Computed values

According to scalar-relativistic Hartree-Fock, an isolated Cu⁰–Mo⁰ atom pair (ΔE = E_pair − ΣE_atom, lowest electronic state identified) (remark: not checked against measurements) has a V(r = 1.3 Å) of 34.04 eV, a V(r = 1.4 Å) of 23.17 eV, a V(r = 1.5 Å) of 16.12 eV, a V(r = 1.6 Å) of 11.07 eV, a V(r = 1.8 Å) of 5.299 eV and a V(r = 2 Å) of 2.492 eV.
According to harmonic transition-state theory on RPBE//rev-vdW-DF2, the reaction CH3N* → CH3* + N* on Si-terminated TaSi2(10-12) (remark: the surface itself rearranges) has a log₁₀ of the forward rate constant kf (s⁻¹) at 200 °C of -4.1, a log₁₀ of the forward rate constant kf (s⁻¹) at 300 °C of -0.9, a log₁₀ of the forward rate constant kf (s⁻¹) at 400 °C of 1.3 and a log10 of the reverse reaction rate per site in s⁻¹ at unit coverages and 300 °C of -4.1.
According to r²SCAN, an O atom (neighbours In at 2.08 Å (which has 5 O), In at 2.17 Å (5 O), In at 2.20 Å (6 O), In at 2.43 Å (6 O); 2.42 Å from the defect) at interstitial H (charge -1; as H on metal; nearest metals In at 1.8 Å, In at 1.9 Å, Ga at 2.8 Å, Ga at 3.0 Å and Ga at 3.7 Å) in amorphous In-Ga oxide (In:Ga = 3:1) (remark: such values missed their lab check; a learned potential made the glass; usually not the lowest form at this charge) has a ¹⁷O NMR quadrupolar coupling parameter C_Q of 2.98 MHz and a quadrupole asymmetry parameter η of 0.66.
At the RPBE level, the Σ39 (752)[-111] symmetric tilt grain boundary in fcc Rh (remark: the same calculation in r2SCAN missed its lab check) shows a γGB of 1.416 J/m².
According to r²SCAN, a C_Zr center in hafnium zirconium oxide (HfZrO4) (P21, #4) (alloy with ordered site occupancies) has a r_min(C–O), charge state q = +4 of 1.26 Å, a Δr(C) from the lattice site, q = +4 of 1.17 Å, a r_min(C–O), charge state q = +3 of 1.27 Å, a Δr(C) from the lattice site, q = +3 of 1.27 Å, a r_min(C–O), charge state q = +1 of 1.28 Å and a Δr(C) from the lattice site, q = +1 of 1.27 Å.
At the r²SCAN level, intermetallic LiPtIn2 (Fm-3m, #225) (r2SCAN-relaxed structure) shows a ρ₀λ product (constant mean free path approximation) of 11.9 ×10⁻¹⁶ Ω m².
At the optB88-vdW//r2SCAN+rVV10 level, the reaction [C4H10O3P]* + Ru(tmm)(CO)3 → [C4H10O3P]Ru(tmm)(CO)2* + CO (Ru(tmm)(CO)3 = tricarbonyl(trimethylenemethane)ruthenium) at a full inhibitor layer of butylphosphonic acid (bound by BuPO3H2 + OH* → PC4H10O3* + H2O; 3.3 per nm²), less one molecule per cell, on amorphous HfO2 with 6.7×10¹⁴ OH/cm² (slab cell with a surface area of 1.19 nm²) (remark: not checked against measurements; one patch of a glass that a learned potential made; the separated products may be too high) shows a ΔEr for non-interacting reactants going to non-interacting products of 0.60 eV.
At the r2SCAN on r2SCAN+rVV10 geometries level, a C atom (in C3H7Cl2Si; bonded to 3 H and C) of the adsorbed product of the step N-H* + Si(nPr)Cl3 → N-Si(nPr)Cl2* + HCl on β-Si3N4(0001) surface with 6.0 NH2 and 6.0 NH groups per nm² (at a coverage of 0.67/nm²) (remark: the product may have lower forms) shows an atoms-in-molecules (AIM) charge on C in the ground state of 0.03 e, a Q_Bader of C (final state, incl. core-hole charge) of -1.11 e and an adsorbate's uptake of Bader electrons in response to core ionisation (overstates the charge transfer) of 0.07.
According to HSE06 on r2SCAN geometries, SnO2 (tetragonal, P42/mnm) with 6.25% Mo occupancy of the Sn site (1.7×10²¹ cm⁻³) (neutral dopants in a periodic supercell, undoped r2SCAN lattice parameters, without SOC) (remark: not checked against measurements) has a calculated mean energy of the second-lowest majority-spin Mo d level in the gap (above the valence band edge) of 2.12 eV, a calculated bottom of the second-lowest majority-spin Mo d level in the gap (above the valence band edge) of 2.10 eV, a calculated top of the second-lowest majority-spin Mo d level in the gap (above the valence band edge) of 2.14 eV, a filling of the second-lowest majority-spin Mo d level in the gap of 100 % and a share on Mo of the second-lowest majority-spin Mo d level in the gap of 70 %.
At the transition-state theory on HSE06-D3(BJ)//r2SCAN+rVV10 level, the reaction O-H* + Ti(NMe2)4 → O-Ti(NMe2)3* + HNMe2 (Ti(NMe2)4 = tetrakis(dimethylamido)titanium) at a full inhibitor layer of acetic acid (bound by AcOH + OH* → C2H3O2* + H2O; 4.1 per nm²), less one molecule per cell, on amorphous TiO2 with 4.1×10¹⁴ OH/cm² (1.46 nm² slab cell, gas phase at 10 Pa) (remark: not checked against measurements; from a constrained structure, not a true saddle; one patch of a glass that a learned potential made; with estimated vibrations) shows an Ea(from adsorbed state, 250 °C) in the Arrhenius rate law of 0.24 eV, a log10 of the rate constant from the adsorbed state in s⁻¹ at 250 °C of 5.3, a log10 of the rate constant of the reverse reaction in s⁻¹ at 250 °C of -2.0 and a decadic logarithm of the reaction probability per incident molecule at 250 °C of -4.8.
At the DD-RSH-CAM level, a F_i center in Al2MgO4 spinel (remark: the guest may have taken a host atom's site; this charge state isn't settled) shows a r_min(F–Al), charge state q = +3 of 1.88 Å and a r_min(F–Al), charge state q = +2 of 1.96 Å.
According to r2SCAN+rVV10, 3-hexyne adsorbed on clean (110) surface of molybdenum (slab cell with a surface area of 1.12 nm²) has a change in the surface-normal dipole moment per cell on adsorption, positive if its positive end is on the vacuum side of 0.49 e Å, an adsorption-induced work function change of -0.81 eV, a zero-point vibrational energy correction to E_ads of -0.03 eV and an adsorption entropy ΔS_ads at 250 °C and 1 bar, harmonic approximation of -205 J/(mol K).
According to r2SCAN-D4//ωB97X-D3(BJ), the vapor-phase elimination of atomic I from FeI2(CO)4 to give FeI(CO)4 (remark: not checked against measurements) has a bond dissociation energy at 0 K of 1.48 eV.
According to r²SCAN, an O atom (bonded to 2 Ga and 1 Zn; 3.96 Å from the defect) at interstitial H (charge -1; as H on metal; nearest metals Zn at 1.6 Å, In at 2.0 Å, Zn at 3.2 Å, Zn at 3.3 Å and In at 3.7 Å) in amorphous InGaZnO4 with a low mass density of 5.53 g cm⁻³ (remark: not checked against measurements; a learned potential made the glass; usually not the lowest form at this charge; without the cell's charged background, about 0.2 eV higher per unit of positive charge; with the core hole its sign may differ) has an initial-state O 1s core-level shift (CLS) from the mean O binding energy in the defect-free film of -0.15 eV and an O 1s BE shift (initial state only, same atom, defective minus pristine) of -0.14 eV.
According to PBE0-D3(BJ), the gas-phase reaction YCl3(SMe2) → YCl3 + Me2S has a length of the Y-S bond to the dissociating ligand before dissociation of 2.784 Å, a total WMBO to the leaving ligand of 0.47, a relaxed bond force constant k_relaxed for the bond that dissociates of 71 N/m, a sum of Bader atomic charges over the leaving ligand in the reactant of 0.11 e and a De to unrelaxed fragments of 135 kJ mol⁻¹.
At the BEEF-vdW on rev-vdW-DF2 geometries level, an ordered monolayer of the alcohol C8H18O (R-OH → RO* + ½ H2, R = octyl) on pristine (111) facet of Cu (molecular coverage 5.21 nm⁻², 2 per periodic cell) (remark: this kind of calculation missed its lab check; such changes were mostly too negative) shows a ΔΦ of -1.34 eV.
According to ωB97M-V//r2SCAN+rVV10, the reaction O-H* + GaMe3 → O-GaMe2* + CH4 (first ligand exchange) on Si(100)-(2×1):OH,H with one OH and one H per dimer and the OH groups aligned along one side of the row (lateral cell area of 1.18 nm²) (remark: r2SCAN+rVV10 missed its lab check on barriers; includes a rearrangement after desorption) has an energetic span δE, max(Ej − Ei) with state j after state i, desorption included of 1.09 eV.
At the transition-state theory on RPBE//r2SCAN+rVV10 level, the etch step *ReF2 + *F → ReF3(g) (the Re is an adatom, and takes F from the terrace) on Re(0001) with 3.8×10¹⁴ F/cm² on its terrace (A = 1.05 nm² per surface cell) (remark: not checked against measurements; the products lie above the transition state) shows a log10(k/s⁻¹) for barrier crossing at 25 °C of 6.1, a log10(k/s⁻¹) for barrier crossing at 250 °C of 9.0 and a log10(k/s⁻¹) for barrier crossing at 600 °C of 10.5.
According to HSE06 + transition-state theory with r2SCAN prefactors, oxygen vacancy in amorphous mixed Ga–Zn oxide, metal ratio Ga:Zn = 1:2 (structure 3, 156 atoms per cell) (remark: a learned potential made the glass; not checked against measurements; corrected for the glass's own relaxation) has a lg(D / cm² s⁻¹) at 100 °C for q = +2 of -18.3, a lg(D / cm² s⁻¹) at 200 °C for q = +2 of -14.6, a lg(D / cm² s⁻¹) at 300 °C for q = +2 of -12.3 and a lg(D / cm² s⁻¹) at 400 °C for q = +2 of -10.7.
According to LAK on r2SCAN geometries, an O atom (bonded to 3 Ga; 3.10 Å from the defect) at an O vacancy (charge 0; the missing O was bonded to 3 Ga; nearest metals Ga at 1.5 Å, Ga at 1.7 Å, Ga at 2.2 Å, Ga at 3.3 Å and Ga at 3.5 Å) in a-Ga2O3 (remark: such values missed their lab check; a learned potential made the glass) has a ¹⁷O NMR quadrupolar coupling parameter C_Q of 5.35 MHz.
At the harmonic transition-state theory on RPBE//rev-vdW-DF2 level, bond scission in SiClN(CH3)2* giving N(CH3)2* and SiCl* on C49-TiSi2(021) terminated by Si atoms (lattice constants a < c < b) shows a log₁₀ of the forward rate constant kf (s⁻¹) at 200 °C of 11.3, a log₁₀ of the forward rate constant kf (s⁻¹) at 300 °C of 11.6, a log₁₀ of the forward rate constant kf (s⁻¹) at 400 °C of 11.9 and a log10 of the reverse reaction rate per site in s⁻¹ at unit coverages and 300 °C of 8.7.
According to r2SCAN ΔSCF on r2SCAN+rVV10 geometries, a surface Co atom (bonded to H and 9 Co; level with the adsorbate-free surface's top heavy atom; one of 2 alike) beside reacted SiH(NMe2)3 (split into C6H18N3Si (on Co) and H (on Co)) on pristine cobalt (0001) substrate (at a coverage of 1.19/nm²) (remark: its lab check passed, but had no case like this; other products may be lower; about the mean of a spin-split line) has a ΔBE(Co 2p3/2) vs. the substrate peak of -0.05 eV, an initial-state contribution to the Co 2p3/2 core-level shift relative to the substrate peak of -0.06 eV and a final-state (screening) contribution to the Co 2p3/2 binding energy shift from the substrate line of 0.01 eV.
At the rev-vdW-DF2 level, AlH(N(CH3)3)* on W(110) shows a closest Al(ads)–W(surf) contact of 2.54 Å, a closest H(ads)–W(surf) contact of 1.85 Å, a length of the Al–N bond in the adsorbed state of 2.02 Å, a length of the C–N bond in the adsorbed state of 1.49 Å and a length of the Al–H bond in the adsorbed state of 1.79 Å.
According to r2SCAN ΔSCF on r2SCAN+rVV10 geometries, a surface Ru atom (bonded to 9 Ru, and to S of the adsorbate; level with the adsorbate-free surface's top heavy atom; one of 2 alike) beside reacted SOCl2 (split into OS (on Ru) and 2 × Cl (on Ru)) on bare Ru(0001) (coverage 0.99 per nm²) (remark: other products may be lower) has a Ru 3d5/2 binding energy (referenced to the Fermi level, calibrated to one measured line) of 279.64 eV, a ΔBE(Ru 3d5/2) vs. the substrate peak of -0.36 eV, an initial-state contribution to the Ru 3d5/2 core-level shift relative to the substrate peak of -0.34 eV and a final-state (screening) contribution to the Ru 3d5/2 binding energy shift from the substrate line of -0.02 eV.